DFT results

formula, symmetry, system, theory, remark, result
Si_Al at the Σ3 (112)[1-10] STGB in CsCl-type RhAl, -, one impurity atom per 0.87 nm², r2SCAN meta-GGA, not checked against measurements, segregation energy from a substitutional site in bulk RhAl (negative if bound) (most stable site) -0.36 eV
methylated amorphous SiO2 with 2.8 Si-CH3/nm² and 1.4 OH/nm² (model of SiOCH), -, "reaction [C8H17O3P]H* + Ru(EtCp)2 → [C8H17O3P]Ru(EtCp)* + EtCpH (Ru(EtCp)2 = bis(ethylcyclopentadienyl)ruthenium) at a full inhibitor layer of octylphosphonic acid (bound by OctPO3H2 + OH* → PC8H18O3* + H2O; 0.7 per nm²), 1.45 nm² surface unit cell, gas-phase pressure of 10 Pa", transition-state theory on optB88-vdW//r2SCAN+rVV10, "not checked against measurements; an unconfirmed saddle; one patch of a glass that a learned potential made; the product can fall back, so it assumes a further step that takes 1 s; the separated products may be too high; the slab may have a lower form; with estimated vibrations", "log10 of the net rate per site in s⁻¹, ignoring competing reactions (150 °C) -13.7; log10 of the net rate per site in s⁻¹, ignoring competing reactions (250 °C) -11.8; log10 of the net rate per site in s⁻¹, ignoring competing reactions (350 °C) -9.2"
"amorphous multicomponent oxide with In, Ga and Zn cations in a mole ratio of 5:1:3", -, "In atom (bonded to 5 O at 2.10 to 2.17 Å), pristine, quenched model 2", HSE06 on r2SCAN geometries, "such values missed their lab check, which had only other elements; a learned potential made the glass", quadrupole coupling C_Q of ¹¹⁵In 293 MHz
surface reaction Ta(CH3)* + H* → Ta* + CH4* on the Si-terminated TaSi2(10-12) surface, -, -, rev-vdW-DF2, "this method missed its lab check; the saddle is only one stage's, and another may be higher; DFT didn't follow the whole path", activation barrier from the separately adsorbed reactants 0.95 eV
bare Cu(111) surface, -, "reaction CoCp2 → Co(C5H5)* + C5H5* (CoCp2 = bis(cyclopentadienyl)cobalt) at a full inhibitor layer of acetylacetone (enol) (bound by Hacac → C5H7O2* + ½ H2; 2.7 per nm²), less one molecule per cell,, surface cell area 1.48 nm²", r2SCAN+rVV10, "an unconfirmed saddle; the inhibitors move aside, over an unknown barrier", Bader charge of the reacting Cu atom at the transition state 0.10 e; Bader charge of the reacting Co atom at the transition state 0.76 e
Pca2_1 Hf0.5Zr0.5O2 (100) slab in vacuum (5 cation layers), -, "polar axis along c, alternating Hf and Zr planes, clean surfaces", r2SCAN+rVV10, not checked against measurements; the k-mesh can miss a band edge, "electron affinity (from the bulk band edge, polarization's positive face) 3.33 eV; electron affinity (from the bulk band edge, polarization's negative face) 3.45 eV"
amorphous In-Ga oxide (In:Ga = 1:1), -, "O atom (bonded to 3 Ga at 1.85 to 1.91 Å), defect-free, quenched sample 2", r2SCAN with semicore states, such values missed their lab check; a learned potential made the glass, quadrupole coupling C_Q of ¹⁷O 5.95 MHz
WO3, #14, Cu_i center, HSE06 hybrid DFT, a lower state may be missing; this method missed its lab check on levels, zero phonon line (electron capture at charge +3) 1.69 eV; relaxation energy (electron capture at charge +3) 1.20 eV